With rev-vdW-DF2, we obtain for the (0 0 1) face of In<sub>2</sub>CuSb<sub>2</sub> (P2<sub>1</sub>/c, #14) (11.2 Å film) (remark: doubtful: it includes the strain energy of another functional's geometry) a surface energy of 0.5 J/m².